DFT results

hexagonal CaLa4Si3O13 (space group P63), T = 600 K
functional: r2SCAN
frequency below which heat is carried in 100 nm grains (50%): 54 cm-1
frequency below which heat is carried in 100 nm grains (90%): 309 cm-1